Crystal & Symmetry & Method & Result \\
\hline
orthorhombic CaReB$_4$ & Pbam & r2SCAN & average volume per atom 10.3 Å³ per atom \\
(11-20)-oriented rhombohedral PtGe$_2$S$_2$ surface & R-3 & r²SCAN+rVV10 & surface energy 0.94 J/m2 \\
orthorhombic Th$_6$IrS$_4$ & Cmcm & r2SCAN & G 39 GPa; E 105 GPa \\
rhombohedral AcGe$_3$ & R-3m & r2SCAN & volumetric mass density 7.79 g/cm3; ΔE vs. competing phases 118 meV per atom; cohesive energy per atom 4.20 eV per atom; electronic density of states at the Fermi level N(E$_F$) 0.45 per eV per atom \\